Calculated properties

We ran AM05 on HfCoNiSi2 in Cmme, #67 (remark: doubtful: it includes the strain energy of another functional's geometry) and found that its configurational energy (Cccm ordering taken as zero) is -0.846 meV per atom.